{"compound": "Ca2Si3O8", "space_group": "C2/m", "method": "GGA-PBEsol", "E_form [eV/atom]": -2.98}
{"compound": "Hf2S2SeTe", "space_group": "Cm", "system": "Cm-ordered, unlike-pair fraction 50%", "method": "rVV10", "E_form [eV/atom]": -1.16}
{"compound": "Y6ScGaN8", "space_group": "P2/m", "method": "PET-OMAD-S (machine-learned potential)", "E_form [eV/atom]": -1.63}
{"compound": "YLaAl4", "space_group": "F-43m", "method": "GGA-PBEsol", "E_form [eV/atom]": -0.51}
{"compound": "AgAlGeS4", "space_group": "C2", "method": "rSCAN", "remark": "doubtful: it includes the strain energy of another functional's geometry", "E_form [eV/atom]": -0.65}
{"compound": "La5ScSb6", "space_group": "C2/m", "method": "r²SCAN", "E_form [eV/atom]": -1.43}
{"compound": "In4PAsSb2", "space_group": "Ama2", "method": "GGA-PBEsol", "E_form [eV/atom]": -0.10}
{"compound": "Ti2Rh2ZnGa", "space_group": "C2/m", "method": "r²SCAN", "E_form [eV/atom]": -0.69}
{"compound": "Li3LaAs2", "space_group": "P-3m1", "method": "vdW-DF-cx", "remark": "doubtful: it includes the strain energy of another functional's geometry", "E_form [eV/atom]": -1.03}
{"compound": "HfTi3Ge2", "space_group": "P-3m1", "method": "SCAN", "remark": "doubtful: it includes the strain energy of another functional's geometry", "E_form [eV/atom]": -0.57}
{"compound": "Ba2Ag2Bi2Se3S3", "space_group": "Pm", "method": "r²SCAN", "E_form [eV/atom]": -1.03}
{"compound": "Cd4HfSiO8", "space_group": "P2/m", "method": "MACE-MPA-0 (machine-learned potential)", "E_form [eV/atom]": -1.98}
{"compound": "SrSc2HfO6", "space_group": "R-3", "method": "GGA-PBEsol", "E_form [eV/atom]": -3.43}
{"compound": "C7H5NS5", "space_group": "P-1", "method": "r²SCAN+D4", "E_form [eV/atom]": 0.08}
{"compound": "PdSeBr", "space_group": "C2/m", "method": "r²SCAN+rVV10", "E_form [eV/atom]": -0.48}
{"compound": "K2TiN2", "space_group": "P-3m1", "method": "LDA", "E_form [eV/atom]": -0.76}